DFT results

We ran r2SCAN on Sr2NiGe3 (Fmmm) and found that its mean atoms-in-molecules (AIM) charge on Sr is 1.39 e, its mean atoms-in-molecules (AIM) charge on Ni is -0.55 e and its mean atoms-in-molecules (AIM) charge on Ge is -0.74 e. When Cd₂O₆PtPu (C2/m, monoclinic) is calculated with r2SCAN, the splitting between the top valence band and the next same-spin band is 0.04 eV.